First-principles data

crystal & symmetry & system & theory & result \\
\hline
Pt2 S1 Se3 & P$\bar{3}$m1, No. 164 & temperature: 300 & r2SCAN+rVV10 & lattice thermal conductivity in its best direction at 300 K by the Boltzmann equation in r2SCAN 64.93 W/(m K); mean lattice thermal conductivity with one isotope of each element at 300 K by the Boltzmann equation in r2SCAN 45.92 W/(m K); share of the heat-carrying phonons' scattering that is by four-phonon collisions at 300 K by the Boltzmann equation in r2SCAN 4.2 %; free path beyond which half of the heat is carried at 300 K by the Boltzmann equation in r2SCAN 129.0 nm; lattice thermal conductivity along a at 300 K by the Boltzmann equation in r2SCAN 64.93 W/(m K); lattice thermal conductivity along b at 300 K by the Boltzmann equation in r2SCAN 64.93 W/(m K) \\
Pt16 S15 Sn16 & R3, No. 146 & temperature: 300 & DFT-r2SCAN & lattice thermal conductivity in its best direction at 300 K by the Boltzmann equation in r2SCAN 6.13 W/(m K); mean lattice thermal conductivity with one isotope of each element at 300 K by the Boltzmann equation in r2SCAN 5.31 W/(m K); share of the heat-carrying phonons' scattering that is by four-phonon collisions at 300 K by the Boltzmann equation in r2SCAN 3.6 %; free path beyond which half of the heat is carried at 300 K by the Boltzmann equation in r2SCAN 177.0 nm; lattice thermal conductivity along a at 300 K by the Boltzmann equation in r2SCAN 4.79 W/(m K); lattice thermal conductivity along b at 300 K by the Boltzmann equation in r2SCAN 4.79 W/(m K) \\
Pd1 Pt1 S2 & Pmmm, No. 47 & temperature: 300 & DFT-r2SCAN & lattice thermal conductivity in its best direction at 300 K by the Boltzmann equation in r2SCAN 67.93 W/(m K); mean lattice thermal conductivity with one isotope of each element at 300 K by the Boltzmann equation in r2SCAN 55.44 W/(m K); share of the heat-carrying phonons' scattering that is by four-phonon collisions at 300 K by the Boltzmann equation in r2SCAN 8.9 %; free path beyond which half of the heat is carried at 300 K by the Boltzmann equation in r2SCAN 146.4 nm; lattice thermal conductivity along a at 300 K by the Boltzmann equation in r2SCAN 43.63 W/(m K); lattice thermal conductivity along b at 300 K by the Boltzmann equation in r2SCAN 67.93 W/(m K) \\
Ge1 Na2 P6 Si3 & C2, No. 5 & temperature: 300 & DFT-r2SCAN & lattice thermal conductivity in its best direction at 300 K by the Boltzmann equation in r2SCAN 1.42 W/(m K); mean lattice thermal conductivity with one isotope of each element at 300 K by the Boltzmann equation in r2SCAN 1.10 W/(m K); share of the heat-carrying phonons' scattering that is by four-phonon collisions at 300 K by the Boltzmann equation in r2SCAN 24.4 %; free path beyond which half of the heat is carried at 300 K by the Boltzmann equation in r2SCAN 6.1 nm; lattice thermal conductivity along a at 300 K by the Boltzmann equation in r2SCAN 1.42 W/(m K); lattice thermal conductivity along b at 300 K by the Boltzmann equation in r2SCAN 1.37 W/(m K) \\
Cu1 Hf1 Te3 Tl1 & Pnma, No. 62 & - & r2SCAN+rVV10 & lattice thermal conductivity in its best direction at 300 K by the Boltzmann equation in r2SCAN 1.22 W/(m K) \\
Ba1 Si1 Sr1 & F$\bar{4}$3m, No. 216 & temperature: 300 & r2SCAN+rVV10 & lattice thermal conductivity in its best direction at 300 K by the Boltzmann equation in r2SCAN 4.01 W/(m K); mean lattice thermal conductivity with one isotope of each element at 300 K by the Boltzmann equation in r2SCAN 4.03 W/(m K); share of the heat-carrying phonons' scattering that is by four-phonon collisions in r2SCAN with dispersion forces at 300 K 9.0 %; free path beyond which half of the heat is carried at 300 K by the Boltzmann equation in r2SCAN 42.8 nm; lattice thermal conductivity along a at 300 K by the Boltzmann equation in r2SCAN 4.01 W/(m K); lattice thermal conductivity along b at 300 K by the Boltzmann equation in r2SCAN 4.01 W/(m K) \\
LuAuO2 & R-3m & temperature: 300 & DFT-r2SCAN & lattice thermal conductivity in its best direction at 300 K by the Boltzmann equation in r2SCAN 7.88 W/(m K); mean lattice thermal conductivity with one isotope of each element at 300 K by the Boltzmann equation in r2SCAN 7.10 W/(m K); share of the heat-carrying phonons' scattering that is by four-phonon collisions at 300 K by the Boltzmann equation in r2SCAN 24.1 %; free path beyond which half of the heat is carried at 300 K by the Boltzmann equation in r2SCAN 18.4 nm; lattice thermal conductivity along a at 300 K by the Boltzmann equation in r2SCAN 7.88 W/(m K); lattice thermal conductivity along b at 300 K by the Boltzmann equation in r2SCAN 7.88 W/(m K) \\
In4AsP3 & P-43m & - & r2SCAN+rVV10 & lattice thermal conductivity in its best direction at 300 K by the Boltzmann equation in r2SCAN 41.22 W/(m K) \\
pyrite-type platinum pernitride & - & - & DFT-r2SCAN & lattice thermal conductivity in its best direction at 300 K by the Boltzmann equation in r2SCAN 275.94 W/(m K) \\
Tl2Ag2HgZn3As4Se12 & C2 & temperature: 300 & DFT-r2SCAN & lattice thermal conductivity in its best direction at 300 K by the Boltzmann equation in r2SCAN 0.29 W/(m K); mean lattice thermal conductivity with one isotope of each element at 300 K by the Boltzmann equation in r2SCAN 0.29 W/(m K); share of the heat-carrying phonons' scattering that is by four-phonon collisions at 300 K by the Boltzmann equation in r2SCAN 21.7 %; free path beyond which half of the heat is carried at 300 K by the Boltzmann equation in r2SCAN 2.3 nm; lattice thermal conductivity along a at 300 K by the Boltzmann equation in r2SCAN 0.29 W/(m K); lattice thermal conductivity along b at 300 K by the Boltzmann equation in r2SCAN 0.29 W/(m K) \\
Mg2BeSi3P6 & I-42d & temperature: 300 & DFT-r2SCAN & lattice thermal conductivity in its best direction at 300 K by the Boltzmann equation in r2SCAN 23.71 W/(m K); mean lattice thermal conductivity with one isotope of each element at 300 K by the Boltzmann equation in r2SCAN 22.70 W/(m K); share of the heat-carrying phonons' scattering that is by four-phonon collisions at 300 K by the Boltzmann equation in r2SCAN 6.0 %; free path beyond which half of the heat is carried at 300 K by the Boltzmann equation in r2SCAN 225.3 nm; lattice thermal conductivity along a at 300 K by the Boltzmann equation in r2SCAN 23.71 W/(m K); lattice thermal conductivity along b at 300 K by the Boltzmann equation in r2SCAN 23.71 W/(m K) \\
Ag1 Ga1 Mg1 Se3 & Cm, No. 8 & - & r2SCAN+rVV10 & lattice thermal conductivity in its best direction at 300 K by the Boltzmann equation in r2SCAN 2.05 W/(m K) \\
cadmium chloride & P$\bar{3}$m1, No. 164 & temperature: 300 & r2SCAN+rVV10 & lattice thermal conductivity in its best direction at 300 K by the Boltzmann equation in r2SCAN 3.60 W/(m K); mean lattice thermal conductivity with one isotope of each element at 300 K by the Boltzmann equation in r2SCAN 2.71 W/(m K); share of the heat-carrying phonons' scattering that is by four-phonon collisions at 300 K by the Boltzmann equation in r2SCAN 11.6 %; free path beyond which half of the heat is carried at 300 K by the Boltzmann equation in r2SCAN 16.4 nm; lattice thermal conductivity along a at 300 K by the Boltzmann equation in r2SCAN 3.60 W/(m K); lattice thermal conductivity along b at 300 K by the Boltzmann equation in r2SCAN 3.60 W/(m K) \\
S1 Te4 & C2, No. 5 & - & r2SCAN+rVV10 & lattice thermal conductivity in its best direction at 300 K by the Boltzmann equation in r2SCAN 1.55 W/(m K) \\
BeAlF5 & C2/c & temperature: 300 & DFT-r2SCAN & lattice thermal conductivity in its best direction at 300 K by the Boltzmann equation in r2SCAN 11.51 W/(m K); mean lattice thermal conductivity with one isotope of each element at 300 K by the Boltzmann equation in r2SCAN 8.31 W/(m K); share of the heat-carrying phonons' scattering that is by four-phonon collisions at 300 K by the Boltzmann equation in r2SCAN 11.6 %; free path beyond which half of the heat is carried at 300 K by the Boltzmann equation in r2SCAN 10.3 nm; lattice thermal conductivity along a at 300 K by the Boltzmann equation in r2SCAN 11.04 W/(m K); lattice thermal conductivity along b at 300 K by the Boltzmann equation in r2SCAN 4.60 W/(m K) \\
O4 Rb1 Tl1 Zn3 & C2, No. 5 & temperature: 300 & DFT-r2SCAN & lattice thermal conductivity in its best direction at 300 K by the Boltzmann equation in r2SCAN 1.68 W/(m K); mean lattice thermal conductivity with one isotope of each element at 300 K by the Boltzmann equation in r2SCAN 1.31 W/(m K); share of the heat-carrying phonons' scattering that is by four-phonon collisions at 300 K by the Boltzmann equation in r2SCAN 9.9 %; free path beyond which half of the heat is carried at 300 K by the Boltzmann equation in r2SCAN 19.1 nm; lattice thermal conductivity along a at 300 K by the Boltzmann equation in r2SCAN 1.15 W/(m K); lattice thermal conductivity along b at 300 K by the Boltzmann equation in r2SCAN 1.09 W/(m K) \\
As2 Mg1 O6 & P$\bar{3}$1m, No. 162 & temperature: 300 & DFT-r2SCAN & lattice thermal conductivity in its best direction at 300 K by the Boltzmann equation in r2SCAN 24.78 W/(m K); mean lattice thermal conductivity with one isotope of each element at 300 K by the Boltzmann equation in r2SCAN 19.82 W/(m K); share of the heat-carrying phonons' scattering that is by four-phonon collisions at 300 K by the Boltzmann equation in r2SCAN 3.9 %; free path beyond which half of the heat is carried at 300 K by the Boltzmann equation in r2SCAN 45.2 nm; lattice thermal conductivity along a at 300 K by the Boltzmann equation in r2SCAN 24.78 W/(m K); lattice thermal conductivity along b at 300 K by the Boltzmann equation in r2SCAN 24.78 W/(m K) \\
Sc25Pt4Au21Sn21Sb4 & R3m & temperature: 300 & r2SCAN+rVV10 & lattice thermal conductivity in its best direction at 300 K by the Boltzmann equation in r2SCAN 9.14 W/(m K); mean lattice thermal conductivity with one isotope of each element at 300 K by the Boltzmann equation in r2SCAN 8.44 W/(m K); share of the heat-carrying phonons' scattering that is by four-phonon collisions at 300 K by the Boltzmann equation in r2SCAN 3.8 %; free path beyond which half of the heat is carried at 300 K by the Boltzmann equation in r2SCAN 204.5 nm; lattice thermal conductivity along a at 300 K by the Boltzmann equation in r2SCAN 8.04 W/(m K); lattice thermal conductivity along b at 300 K by the Boltzmann equation in r2SCAN 8.04 W/(m K) \\
Al1 Ga1 In1 Sb3 & Imm2, No. 44 & - & r2SCAN+rVV10 & lattice thermal conductivity in its best direction at 300 K by the Boltzmann equation in r2SCAN 17.10 W/(m K) \\
Al1 B2 O6 Y1 & R$\bar{3}$, No. 148 & temperature: 300, grain: 20 & DFT-r2SCAN & lattice thermal conductivity in its best direction at 300 K by the Boltzmann equation in r2SCAN 12.54 W/(m K); mean lattice thermal conductivity with one isotope of each element at 300 K by the Boltzmann equation in r2SCAN 11.74 W/(m K); share of the heat-carrying phonons' scattering that is by four-phonon collisions at 300 K by the Boltzmann equation in r2SCAN 3.4 %; free path beyond which half of the heat is carried at 300 K by the Boltzmann equation in r2SCAN 50.3 nm; lattice thermal conductivity along a at 300 K by the Boltzmann equation in r2SCAN 12.54 W/(m K); lattice thermal conductivity along b at 300 K by the Boltzmann equation in r2SCAN 12.54 W/(m K) \\
As1 Cd2 I1 & Pmc2$_{1}$, No. 26 & - & r2SCAN+rVV10 & lattice thermal conductivity in its best direction at 300 K by the Boltzmann equation in r2SCAN 0.93 W/(m K) \\
O19 Rb8 Ta6 & I4/m, No. 87 & temperature: 300 & DFT-r2SCAN & lattice thermal conductivity in its best direction at 300 K by the Boltzmann equation in r2SCAN 0.62 W/(m K); mean lattice thermal conductivity with one isotope of each element at 300 K by the Boltzmann equation in r2SCAN 0.59 W/(m K); share of the heat-carrying phonons' scattering that is by four-phonon collisions at 300 K by the Boltzmann equation in r2SCAN 17.0 %; free path beyond which half of the heat is carried at 300 K by the Boltzmann equation in r2SCAN 8.5 nm; lattice thermal conductivity along a at 300 K by the Boltzmann equation in r2SCAN 0.57 W/(m K); lattice thermal conductivity along b at 300 K by the Boltzmann equation in r2SCAN 0.57 W/(m K) \\
Ag3 Cd3 Ga11 Te20 & R3, No. 146 & temperature: 300 & r2SCAN+rVV10 & lattice thermal conductivity in its best direction at 300 K by the Boltzmann equation in r2SCAN 0.24 W/(m K); mean lattice thermal conductivity with one isotope of each element at 300 K by the Boltzmann equation in r2SCAN 0.20 W/(m K); share of the heat-carrying phonons' scattering that is by four-phonon collisions at 300 K by the Boltzmann equation in r2SCAN 29.9 %; free path beyond which half of the heat is carried at 300 K by the Boltzmann equation in r2SCAN 8.0 nm; lattice thermal conductivity along a at 300 K by the Boltzmann equation in r2SCAN 0.18 W/(m K); lattice thermal conductivity along b at 300 K by the Boltzmann equation in r2SCAN 0.18 W/(m K) \\
As4 Pd1 S2 Se6 Tl2 & Cm, No. 8 & - & r2SCAN+rVV10 & lattice thermal conductivity in its best direction at 300 K by the Boltzmann equation in r2SCAN 0.37 W/(m K) \\